Simulation summary

Formula, Case, Method, Remark, Result
amorphous indium gallium zinc oxide with an atomic ratio of In:Ga:Zn = 4:2:3, "O atom (bonded to 1 Ga and 2 Zn; 3.83 Å from the defect) at interstitial H (charge +1; as a hydroxyl; nearest metals In at 2.6 Å, In at 2.7 Å, Zn at 2.9 Å, In at 3.2 Å and In at 3.3 Å)", r2SCAN, "not checked against measurements; a learned potential made the glass; without the cell's charged background, about 0.2 eV higher per unit of positive charge; with the core hole its sign may differ", initial-state ΔBE(O 1s) vs. the O mean in the defect-free film -0.21 eV; initial-state O 1s core-level binding energy shift relative to the same atom in the defect-free structure 0.30 eV
gas-phase reaction between Al(C₂H₅)₃ and OH yielding Al(CH₃CH)(C₂H₅)₂ and H₂O by abstraction, -, transition-state theory with Eckart tunneling on PW6B95-D3(BJ)//ωB97X-D3(BJ), "in ωB97M-V at 300 °C it's limited by collisions, so only an upper bound; overstated, as the saddle lies below the reactants; the pair may be trapped as a complex", log10 k_HPL at 100 °C (k in cm³/molecule/s) -9.2; log10 k_HPL at 200 °C (k in cm³/molecule/s) -9.2; log10 k_HPL at 300 °C (k in cm³/molecule/s) -9.1; log10 k_HPL at 400 °C (k in cm³/molecule/s) -9.1
H transfer from N₂H₄* to hfac* to form Hhfac* and NH₂NH* on the Ru(0001) surface, "Hhfac: hexafluoroacetylacetone (enol), hfac: hexafluoroacetylacetonate", harmonic transition-state theory on optB88-vdW//rev-vdW-DF2, the same calculation in rev-vdW-DF2 missed its lab check on barriers; a lower minimum lies just before the saddle, "log10(k_f/s⁻¹) at 200 °C, per site at unit coverages 10.2; log10(k_f/s⁻¹) at 300 °C, per site at unit coverages 10.6; log10(k_f/s⁻¹) at 400 °C, per site at unit coverages 10.8"
α-cristobalite SiO₂(101) surface with 4.9 single silanol groups per nm², "C atom (in a molecule with no bond to the surface; bonded to 3 H and Hf) of intact adsorbed Hf(MeCp)2Me(OMe), surface coverage 0.61 nm⁻²", PBEsol ΔSCF on r²SCAN+rVV10 geometries, "its lab check passed, but had no case like this", "E_B(C 1s) (adsorbate-free surface E_vac = 0, calibrated to one experimental line) 288.59 eV"
HF on clean Nb(110), "coverage 0.81 per nm², reacted: split into F (on Nb) and H (on Nb), 1 F-H bond opened", vdW-DF2, the same calculation in r2SCAN+rVV10 missed its lab check; other products may be lower, reactive adsorption energy from the gas (negative if exothermic) -2.94 eV
*Ta(CH₃)F₄ → *TaF₄ + *CH₃ on the Al-terminated (110) facet of Al₃Ta, -, rev-vdW-DF2, this method missed its lab check, E_a from the adsorbed reactant 0.26 eV
B20 cobalt monosilicide, Al-for-Si substitution, PBEsol, not checked against measurements, "ΔE^f (hydrostatic, ΔV/V_0 = -1.5%) 51 meV; ΔE^f (hydrostatic, ΔV/V_0 = +1.5%) -50 meV; strain-induced change in formation energy, (001) biaxial strain of -2% 90 meV; strain-induced change in formation energy, (001) biaxial strain of +2% -74 meV; formation energy relative to the unstrained crystal at -1% strain under [100] uniaxial stress 16 meV; formation energy relative to the unstrained crystal at +1% strain under [100] uniaxial stress -14 meV"
amorphous indium gallium zinc oxide with an atomic ratio of In:Ga:Zn = 2:1:3, "In atom (bonded to 4 O; to 5 O without the defect; 2.53 Å from the defect) at an O vacancy holding two H (charge +2; as one H on metal and a hydroxyl; the missing O was bonded to 1 In and 3 Zn; nearest metals Zn at 1.7 Å, Zn at 2.2 Å, Zn at 2.2 Å, In at 2.5 Å and Zn at 3.0 Å)", LAK on r²SCAN geometries, "such values missed their lab check, which had only other elements; a learned potential made the glass", ¹¹⁵In C_Q 430 MHz
reactant complex of the gas-phase oxygen transfer Ru(PhEt) + N2O → RuO(PhEt) + N2, triplet; PhEt: ethylbenzene, r²SCAN-D4//ωB97X-D3(BJ) (ωB97X-V for some structures), not checked against measurements, 298 K enthalpy referenced to the isolated reactants -98.2 kJ mol⁻¹
gaseous SiO(OH)2, name: dihydroxooxosilicon, B2GP-PLYP-D3(BJ)//ωB97X-D3(BJ), not checked against measurements, ionization energy without geometry relaxation 11.09 eV; adiabatic ionization energy 10.42 eV; adiabatic EA 0.55 eV; vertical photodetachment energy of the anion 1.78 eV
gaseous SiCl2(CH2CH2CH3)(OSiH2OSiH2OSiH2Cl), -, ωB97X-D3(BJ), -, dipole moment 2.74 D
beta-silicon nitride, "silicon monovacancy (V_Si), q = -4, without phonon-carrier scattering, orientational average", r²SCAN + T-matrix and Boltzmann transport, this method missed its lab check on dopants that give free carriers; the defect's scattering is probably a little low; this method makes the pure crystal's conductivity far too high; a defect's relative effect may be much too large; a lower structure may have been missed; this charge state may not be the stable one, "defect concentration giving Δκ_L/κ_L,0 = −10% at 300 K 4e+18 cm⁻³; defect concentration giving Δκ_L/κ_L,0 = −50% at 300 K 5.8e+19 cm⁻³"
formation of Si(OH)₃(CH₂CH₂CH₃) and SiH₃(OH) from Si(OH)₂(OSiH₃)(CH₂CH₂CH₃) and H₂O in aqueous solution, "undissociated solutes at 1 mol L⁻¹ in pure water, no explicit solvent molecules", ωB97M-V/SMD//B3LYP-D4, checked against only a few measurements, G(products) − G(reactants) at 25 °C 6.8 kJ mol⁻¹; electronic reaction energy ΔE 20.9 kJ mol⁻¹
clean W(110) surface, "reaction [C5H7O2]* + Hf(MeCp)2Me(OMe) → Me* + [C5H7O2]Hf(MeCp)2(OMe)* (Hf(MeCp)2Me(OMe) = methoxo(methyl)bis(methylcyclopentadienyl)hafnium) at a full inhibitor layer of acetylacetone (enol) (bound by Hacac → C5H7O2* + ½ H2; 2.7 per nm²), supercell area of 1.48 nm²", optB88-vdW//r²SCAN+rVV10, not checked against measurements, ΔE_rxn (separated reactants → adsorbed products) 0.07 eV
decomposition of SiCl₄* into SiCl₃* and Cl* over the Mo/Si-terminated (110) facet of MoSi₂ in its tetragonal phase, -, rev-vdW-DF2, not checked against measurements, "energy change of the surface reaction, each species adsorbed on its own -0.46 eV"
"monoclinic (P21/c) ZrO2 with Gd on 12.5% of the cation sites, Ge on 6.25% of the cation sites and compensating vacancies on 3.12% of the O sites", "stress-free, one quasi-random Zr26Gd4Ge2O62 cell", r²SCAN+rVV10, -, mean Born dynamical charge of Gd 3.98 e; mean Born dynamical charge of Zr 5.20 e; mean Born dynamical charge of Ge 4.44 e; mean Born dynamical charge of O -2.58 e
PH₃ on clean Ni(111), 1.20 intact molecules per nm², r²SCAN+rVV10, "at best metastable, as a reacted form is lower in r2SCAN+rVV10", surface deformation energy 0.11 eV; deformation energy of the adsorbate 0.41 eV; interaction energy between the deformed adsorbate and the deformed surface -2.16 eV; non-local dispersion part of the adsorption energy -0.27 eV; ΔZPVE upon adsorption 0.03 eV; highest harmonic wavenumber of the adsorbate 2356 cm⁻¹
ferroelectric lithium niobate, Mo-for-Nb substitution, r2SCAN, -, "shortest Mo–O bond length, q = 0 1.79 Å; Δr(Mo) from the lattice site, q = 0 0.06 Å; shortest Mo–O bond length, q = -1 1.91 Å; Δr(Mo) from the lattice site, q = -1 0.09 Å; shortest Mo–O bond length, q = -2 2.01 Å; Δr(Mo) from the lattice site, q = -2 0.14 Å"
P42/nmc-phase HfO₂ with 3.12% Sn cation substitution and uncompensated vacancies on 3.12% of the O sites, "unstressed, disorder represented by a single Hf₃₁SnO₆₂ quasirandom cell", PBEsol, "not checked against measurements; the tetragonal cell is distorted, and is tetragonal only on average; the atoms moved further after the cell was relaxed, which leaves some stress", "pseudocubic lattice parameter, shortest axis 5.052 Å; intermediate pseudo-cubic cell parameter 5.072 Å; pseudocubic long-axis length 5.184 Å"
"dissociative (e,2e) reaction of gas-phase CoO(OH)₂ leading to neutral Co(OH)₂ and the O⁺ ion", -, ωB97M-V//ωB97X-D3(BJ), "not checked against measurements; unsure, as CCSD(T) disagrees", thermochemical threshold E_th(0 K) 15.71 eV
neutral complex [Sb(C₄H₄O₆)(OH)(H₂O)] in water, "seesaw, singlet, ligand bound by 1 alcohol O and 1 carboxyl O, protonated at alcohol O and carboxyl O; ligand, in any protonation state: L-tartrate", B3LYP-D4/C-PCM with no outer waters, -, bond length from Sb to the ligand's alcohol O 2.046 Å; Sb–O coordination distance for the bound carboxyl group 2.110 Å; Sb–O(hydroxide) bond distance 2.020 Å; Sb–OH₂ distance 2.526 Å
the gas-phase reaction TaF4(NEt2) → TaF4(NHEt) + C2H4, -, ωB97M(2)//PBE0-D3(BJ), not checked against measurements, ΔH_298K for the reaction 79.5 kJ mol⁻¹
(101̄4) twin boundary in TaN with the WC structure, -, PBEsol, not checked against measurements; a lower structure may exist, work of separation per unit area 4.71 J/m2
amorphous Al₂O₃ surface with an OH density of 7.2 nm⁻², "reaction O-[C2H6ClSi]* + MoCl5 → O-MoCl4* + [C2H6ClSi]Cl at a full inhibitor layer of dichlorodimethylsilane (bound by SiMe2Cl2 + H* → SiC2H6Cl* + HCl; 3.6 per nm²), less one molecule per cell,, supercell area of 1.11 nm²", rev-vdW-DF2//r²SCAN+rVV10, not checked against measurements; one patch of a glass that a learned potential made; the separated products may be too high; the slab has a lower form, net reaction energy with reactants and products at infinite separation -0.38 eV